Calculated properties

We ran PBEsol on BiGa2Sb (I-42d) (wavelength: 633, thickness: 10) and found that its reflectance R at λ = 633 nm is 42 %, its −ε′/ε″ (633 nm) is 0.00, its L* colour parameter is 70, its color coordinate a* is 4, its yellowness (b*) is -5 and its CIELAB chroma C*ab is 7.

When O6Sb3Sr (R-3) (wavelength: 633, thickness: 10) is calculated with PBEsol, the reflectance R at λ = 633 nm is 16 %, the −ε′/ε″ (633 nm) is 0.00, the L* colour parameter is 52, the color coordinate a* is -2, the yellowness (b*) is -9.5 and the CIELAB chroma C*ab is 10.

When Ba4Ga5Zn3 (P-6m2) is calculated with r2SCAN, the reflectance R at λ = 633 nm is 55 %, the reflectance difference between polarizations at 633 nm is 33 points and the color coordinate difference a* − b* is 11.1.

When Ag2SeSnTe3Zn (Cm) (wavelength: 633, thickness: 10) is calculated with PBEsol, the reflectance R at λ = 633 nm is 29 %, the −ε′/ε″ (633 nm) is 0.00, the L* colour parameter is 63, the color coordinate a* is -3, the yellowness (b*) is -3 and the CIELAB chroma C*ab is 4.